Calculated properties

1. Ca6 Cd3 In2 Mg1 (I4mm), cell parameters taken from Ca6MgCd3Al2: optB86b-vdW calculated energy band gap 0.00 eV
2. Se1 Te4 Zn5 (R-3m): DFT-HSE06 calculated energy band gap 0.00 eV
3. Ba1 O3 Ti1 (Amm2): HISS calculated minimum direct energy gap 4.904 eV; vs measured: Ba1 O3 Ti1 (tetragonal, P4mm): smallest direct gap = 3.13 eV (single crystal, 298 K, from k^2 extrapolation, optical absorption edge)
4. TaRuNiAl (F-43m): rMS-RPBEl (remark: doubtful: the average over energy may be far from the value at the Fermi level itself, and can even change the other way) electronic density of states near the Fermi level (within about 0.2 eV) 0.801 states/eV per atom
5. Pd1 Sb1 Sr1 (P-6m2): SCAN electronic density of states near the Fermi level (within about 0.2 eV) 0.496 states/eV per atom, mean Fermi velocity ⟨vF⟩ 6.179 10⁵ m/s
6. Al1 Cu1 Ru1 (Cmcm): DFT (LDA) calculated energy band gap 0.00 eV
7. Hf3Si2 (P4/mbm), -0.5% biaxial strain in the (001) plane: DFT-PBEsol volume per atom 17.5 A^3/atom
8. Si1 Ti3 (Pm-3n): r2SCAN-L enthalpy of formation -0.40 eV/atom